Simulation summary

Formula & Symmetry & System & Functional & Remark & Result \\
\hline
Sr2PdCu & R3m, #160 & -3% biaxial strain in the (11-20) plane & HSE06 & - & lowest optical phonon at the zone centre (negative if imaginary) 71.29 cm⁻¹ \\
MgPdCuSi & F-43m, #216 & - & MACE-MPA-0 (machine-learned potential) & without LO-TO splitting & highest zone-center phonon frequency 279 cm-1 \\
Sn5Pb4Si3 & P3m1, #156 & - & r2SCAN & - & volume 33.1 Å³/atom \\
Sr2YAuO6 & Fm-3m, #225 & - & LDA & - & volume 13.5 Å³/atom \\
BaAg2Sn3 & P6/mmm & - & PBEsol & - & volume 26.1 Å³/atom \\
LiFeF4 & I-4, #82 & - & HISS & - & elastic constant C44 5.46 GPa; largest spin moment on one atom 4.129 μB; Poisson's ratio (Hill average) 0.233; longitudinal speed of sound in a polycrystal 2.955 km/s; transverse speed of sound in a polycrystal 1.744 km/s; elastic Debye temperature 196.5 K \\
ScHf5 & P-62m, #189 & - & vdW-DF & - & volume 23.0 Å³/atom \\
RbNaMgO2 & C2/c, #15 & +3% biaxial strain in the (001) plane & r²SCAN+D3(BJ) & - & volume 16.1 Å³/atom \\
Ge2BiSbSe5 & Cm, #8 & - & PET-OMat-S (machine-learned potential) & - & formation energy -0.24 eV/atom \\
GeSi4C4Sn & I-4, #82 & - & vdW-DF2 & - & lowest optical phonon at the zone centre (negative if imaginary) 170.0 cm⁻¹ \\
Lu2InBiO6 & R3, #146 & - & PBEsol & without LO-TO splitting & highest zone-center phonon frequency 592 cm-1 \\
Mg2HfPt3 & P4/mmm & - & MACE-MPA-0 (machine-learned potential) & - & formation energy -0.95 eV/atom \\
LaSc3GaN5 & R3m, #160 & - & PBEsol & - & lowest optical phonon at the zone centre (negative if imaginary) 44.20 cm⁻¹ \\
SrPdAg4 & P-6m2, #187 & - & PBEsol & - & elastic constant C33 168.8 GPa; elastic constant C44 35.53 GPa; Poisson's ratio (Hill average) 0.314; longitudinal speed of sound in a polycrystal 4.005 km/s; transverse speed of sound in a polycrystal 2.084 km/s; elastic Debye temperature 255.2 K \\
PdGaSn & F-43m & - & MS-B86bl & - & calculated band gap 0.00 eV \\
BeZnS2 & Pmn21, #31 & - & HSE06+BSE & - & refractive index at 589 nm with excitons 2.571 \\
BaPbGa2Al2Se8 & P422, #89 & - & HSE06 & - & calculated band gap 2.76 eV \\
Rb3LaBr6 & R-3, #148 & - & r2SCAN & - & volume 44.2 Å³/atom \\
LaTiAu2Zn & I-4m2 & - & r2SCAN & - & density 10.14 g/cm³; mean distance to the nearest neighbour 2.786 Å; lattice constant a 4.134 Å; lattice constant c 12.39 Å; mean distance from the Au site to its 5 nearest neighbours 2.699 Å \\
AsOBr & P4/nmm, #129 & - & rev-vdW-DF2 & - & formation energy -0.90 eV/atom \\
Sn2SiGe & Imm2, #44 & - & r2SCAN & - & mean distance from Si to its 4 nearest neighbours 2.561 Å \\
SnHfO3 & R3m, #160 & - & LDA & - & elastic constant C13 93.07 GPa; elastic constant C33 170.7 GPa; elastic constant C44 54.97 GPa; Poisson's ratio (Hill average) 0.317; longitudinal speed of sound in a polycrystal 5.156 km/s; transverse speed of sound in a polycrystal 2.668 km/s \\
IrRh3 & I4/mmm, #139 & - & PET-OMAD-S (machine-learned potential) & - & volume 13.6 Å³/atom \\
LaCoH6 & R-3m, #166 & - & PBEsol+DMFT & - & largest lasting moment of a d shell in the paramagnet 0.000 μB; largest instantaneous moment of a d shell 1.231 μB \\
Fr2SnCl4 & I4/mmm, #139 & - & r2SCAN & - & formation energy -1.78 eV/atom \\
Na2In3Br2Cl3 & Cm & - & BLYP & - & volume 32.7 Å³/atom \\
Tl3PS3 & R3m, #160 & - & r2SCAN & - & mean electron effective mass 0.55 m_e \\
Ba4Hf3O10 & I4/mmm, #139 & +0.75% shear strain between [100] and [001] & r²SCAN+D3(BJ)-ATM+SOC & - & energy relative to the unstrained cell 0.172 meV/atom; shear stress 0.480 GPa \\
Ti4IrZn3 & P4/mmm & - & HSE06 & - & bulk modulus 151 GPa \\
MgZn3O4 & R3m, #160 & - & PBEsol & - & formation energy -1.76 eV/atom \\
Ru3Zr2Si & P-3m1, #164 & - & PBEsol & - & formation energy -0.68 eV/atom \\
MgYAuGa & F-43m, #216 & - & r2SCAN & - & volume 20.4 Å³/atom \\